DFT results

MgZn3O4 (P3m1), -2% uniaxial strain along [0001] | rigid-ion Morse (force field) | energy relative to the unstrained structure 1.064 meV/atom | uniaxial tensile stress (negative in compression) -1.326 GPa